Simulation summary

| Formula | Symmetry | Case | Functional | Remark | Result |
|---|---|---|---|---|---|
| Na3MgHP2O8 | P-1 | CB electrons | HSE06+SOC | - | Seebeck coefficient at 600 K (doping 1e+18 per cm³) -490 μV/K; Seebeck coefficient at 600 K (doping 1e+19 per cm³) -295 μV/K; Seebeck coefficient at 600 K (doping 1e+20 per cm³) -122 μV/K |
| BaMg3Sn2 | C2/m | p-type conduction | r2SCAN+SOC | The undoped crystal's own electrons and holes change the coefficient by 10 μV/K or more up to 10²¹ per cm³ at 300 K, up to 10²¹ at 600 K and up to 10²¹ at 900 K, and the second set's often at heavier doping and lower temperature too. Those values hang on the overlap, and on giving electrons and holes the same relaxation time. r2SCAN can close a real gap. HSE06 gives these bands no gap | Seebeck coefficient at 600 K (doping 1e+18 per cm³) 17 μV/K; Seebeck coefficient at 600 K (doping 1e+19 per cm³) 17 μV/K; Seebeck coefficient at 600 K (doping 1e+20 per cm³) 18 μV/K; Seebeck coefficient at 600 K (doping 1e+21 per cm³) 22 μV/K |
| KSe3 | C2 | CB electrons | r2SCAN+SOC | The undoped crystal's own electrons and holes change the coefficient by 10 μV/K or more up to 10¹⁸ per cm³ at 600 K and up to 10¹⁹ at 900 K, and the second set's often at heavier doping and lower temperature too. Those values hang on the gap, and on giving electrons and holes the same relaxation time. r2SCAN usually makes a gap too narrow. HSE06 gives these bands a gap of 1.12 eV | Seebeck coefficient at 600 K (doping 1e+18 per cm³) -597 μV/K; Seebeck coefficient at 600 K (doping 1e+19 per cm³) -433 μV/K; Seebeck coefficient at 600 K (doping 1e+20 per cm³) -248 μV/K; Seebeck coefficient at 600 K (doping 1e+21 per cm³) -90 μV/K |
| SrZr(BO3)2 | R-3 | CB electrons | r2SCAN+SOC | - | Seebeck coefficient at 600 K (doping 1e+18 per cm³) -778 μV/K; Seebeck coefficient at 600 K (doping 1e+19 per cm³) -580 μV/K; Seebeck coefficient at 600 K (doping 1e+20 per cm³) -382 μV/K; Seebeck coefficient at 600 K (doping 1e+21 per cm³) -188 μV/K |
| Sr3W2O9 | R-3c | CB electrons | r2SCAN+SOC | The electrons are so heavy that they may hop rather than move in bands, which the calculation assumes | Seebeck coefficient at 600 K (doping 1e+18 per cm³) -796 μV/K; Seebeck coefficient at 600 K (doping 1e+19 per cm³) -598 μV/K; Seebeck coefficient at 600 K (doping 1e+20 per cm³) -399 μV/K; Seebeck coefficient at 600 K (doping 1e+21 per cm³) -199 μV/K |
| BaSrO2 | R-3m | electrons | r2SCAN+SOC | - | Seebeck coefficient at 600 K (doping 1e+18 per cm³) -609 μV/K; Seebeck coefficient at 600 K (doping 1e+19 per cm³) -412 μV/K; Seebeck coefficient at 600 K (doping 1e+20 per cm³) -220 μV/K; Seebeck coefficient at 600 K (doping 1e+21 per cm³) -72 μV/K |
| wolframite-type ScNbO4 | P2/c | holes | HSE06+SOC | - | Seebeck coefficient at 600 K (doping 1e+18 per cm³) 842 μV/K; Seebeck coefficient at 600 K (doping 1e+19 per cm³) 643 μV/K; Seebeck coefficient at 600 K (doping 1e+20 per cm³) 445 μV/K; Seebeck coefficient at 600 K (doping 1e+21 per cm³) 251 μV/K |
| Cu2HgSnTe2Se2 | C2 | holes | r2SCAN+SOC | The undoped crystal's own electrons and holes change the coefficient by 10 μV/K or more up to 10¹⁹ per cm³ at 300 K, up to 10²⁰ at 600 K and up to 10²⁰ at 900 K, and the second set's often at heavier doping and lower temperature too. Those values, of which some even have their sign reversed, hang on the overlap, and on giving electrons and holes the same relaxation time. r2SCAN can close a real gap. HSE06 gives these bands a gap of 0.27 eV | Seebeck coefficient at 600 K (doping 1e+18 per cm³) -67 μV/K; Seebeck coefficient at 600 K (doping 1e+19 per cm³) -47 μV/K; Seebeck coefficient at 600 K (doping 1e+20 per cm³) 114 μV/K; Seebeck coefficient at 600 K (doping 1e+21 per cm³) 92 μV/K |
| cadmium indium selenide | I-42m | p-type conduction | HSE06+SOC | - | Seebeck coefficient at 600 K (doping 1e+18 per cm³) 601 μV/K; Seebeck coefficient at 600 K (doping 1e+19 per cm³) 406 μV/K; Seebeck coefficient at 600 K (doping 1e+20 per cm³) 230 μV/K; Seebeck coefficient at 600 K (doping 1e+21 per cm³) 98 μV/K |
| BaSb2O6 | P-31m | electrons | r2SCAN+SOC | - | Seebeck coefficient at 600 K (doping 1e+18 per cm³) -481 μV/K; Seebeck coefficient at 600 K (doping 1e+19 per cm³) -286 μV/K; Seebeck coefficient at 600 K (doping 1e+20 per cm³) -116 μV/K |
| lead monosulfide | Pm-3m | CB electrons | r2SCAN+SOC | The undoped crystal's own electrons and holes change the coefficient by 10 μV/K or more up to 10²¹ per cm³ at 300 K, up to 10²¹ at 600 K and up to 10²¹ at 900 K, and the second set's often at heavier doping and lower temperature too. Those values, of which some even have their sign reversed, hang on the overlap, and on giving electrons and holes the same relaxation time. r2SCAN can close a real gap. HSE06 gives these bands no gap | Seebeck coefficient at 600 K (doping 1e+18 per cm³) 70 μV/K; Seebeck coefficient at 600 K (doping 1e+19 per cm³) 70 μV/K; Seebeck coefficient at 600 K (doping 1e+20 per cm³) 68 μV/K; Seebeck coefficient at 600 K (doping 1e+21 per cm³) 24 μV/K |
| ScAl(BO3)2 | R-3 | p-type conduction | HSE06+SOC | - | Seebeck coefficient at 600 K (doping 1e+18 per cm³) 797 μV/K; Seebeck coefficient at 600 K (doping 1e+19 per cm³) 599 μV/K; Seebeck coefficient at 600 K (doping 1e+20 per cm³) 403 μV/K; Seebeck coefficient at 600 K (doping 1e+21 per cm³) 225 μV/K |